{"formula": "PtSn₄S₈Se₂", "sg": "P3m1", "xc": "r²SCAN+rVV10", "D_calc [g/cc]": 5.262, "average distance from each atom to its closest neighbor [Å]": 2.557, "a-axis length [Å]": 3.672, "c-axis lattice parameter [Å]": 29.30, "⟨d⟩ from the Pt site to its 6 NNs [Å]": 2.461}
{"formula": "lanthanum nickel indium silicide (La₂Ni₄InSi₃)", "sg": "P-4m2", "case": "-4.5% uniaxial strain along [100]", "xc": "GGA-PBEsol", "V/N [Å³/atom]": 16.4}
{"formula": "TlSe-type InGaSe₂", "case": "+2.4% biaxial strain in the (001) plane", "xc": "optPBE-vdW", "V/N [Å³/atom]": 28.2}
{"formula": "intermetallic PtCu", "sg": "C2", "xc": "WC", "average DOS within approximately ±0.2 eV of the Fermi level [states/eV per atom]": 0.679}